Calculated properties

C₂H₅CuO₄P in P2₁/c was studied in r2SCAN+rVV10, where its exfoliation energy normalised by in-plane area equals 13.2 meV/Å^2, its E_exf equals 14 meV atom⁻¹, its ionisation energy I of the free-standing layer equals 5.74 eV and its χ (monolayer) equals 3.84 eV.
Within r2SCAN+rVV10, Y₂N in R3̄m is found to have an exfoliation energy normalised by in-plane area of 142.9 meV/Å^2, an E_exf of 508 meV atom⁻¹, an exfoliation energy for a more favorable stacking order of 147.5 meV/Å^2, a N(EF) of the monolayer of 0.66 per eV per atom and a monolayer work function of 3.78 eV.